compound  space group  theory  result
double perovskite NiO6Sr2Te  C2/m  r2SCAN+U  elastic tensor component C46 6.2 GPa
CuV2(PO4)3  C2  r2SCAN+U  bulk resistivity times mean free path along the axis where the product is largest 603 ×10⁻¹⁶ Ω m²; spin polarization P of the electric current 100 %
hexagonal C2GeTa3  P63/mmc  r2SCAN meta-GGA  Re εr at 633 nm wavelength -5.5; ε″(633 nm) 23
tetragonal Mo7Ti  P4/mmm  r2SCAN meta-GGA  Ti 3d orbital occupancy per atom 2.8; barycentre of the filled part of the Ti 3d band referenced to the Fermi energy -1.78 eV; Mo 4d orbital occupancy per atom 5.2; barycentre of the filled part of the Mo 4d band referenced to the Fermi energy -2.61 eV
Nb6PtCu  Pm-3  r2SCAN meta-GGA  bulk modulus B 197 GPa
orthorhombic BaIn4Te7  Pmn21  r2SCAN+rVV10  Ba 5p orbital occupancy per atom 6.0; Ba 5p-band center vs. VBM (occupied states) -13.73 eV; In 5s orbital occupancy per atom 1.1; In 5s-band center vs. VBM (occupied states) -5.88 eV; In 5p orbital occupancy per atom 1.8; Te 5s orbital occupancy per atom 1.7
tetragonal AlIn3Sr  I4mm  r2SCAN meta-GGA  ΔEf -0.37 eV atom⁻¹
trigonal As2Bi4Se3  P-3m1  r2SCAN+rVV10  zz component of the As electric-field-gradient tensor in its principal axis system 0.049 ×10²¹ V/m²; arsenic electric field gradient (EFG) asymmetry parameter 0.00; As quadrupolar coupling constant CQ (absolute value) 0.372 MHz; highest-frequency As NQR line 0.186 MHz
orthorhombic AgGe2Pd8  Immm  r2SCAN meta-GGA  density of states at the Fermi level 0.39 per eV per atom
monoclinic Ca3GaIn3  C2/m  r2SCAN meta-GGA  bulk modulus B 40 GPa
monoclinic Cl8CsCu2Os  C2/m  r2SCAN+rVV10  volume 25.9 Å³/atom
tetragonal Cu3Ga4InLa2  P-4m2  r2SCAN meta-GGA  closest Cu–Ga contact distance 2.41 Å; closest In–Ga contact distance 2.67 Å; closest La–Ga contact distance 3.25 Å
hexagonal AlSc2  P63/mmc  r2SCAN meta-GGA  mean atoms-in-molecules (AIM) charge on Sc 1.20 e; mean atoms-in-molecules (AIM) charge on Al -2.41 e
tetragonal CuFe2La5  I4/mcm  r2SCAN meta-GGA  volume 27.5 Å³/atom
orthorhombic NPtY3  Cmcm  r2SCAN meta-GGA  bulk modulus B 104 GPa
tetragonal AgBi2NaS4  I-4m2  r2SCAN meta-GGA  effective mass of electrons 0.21 m0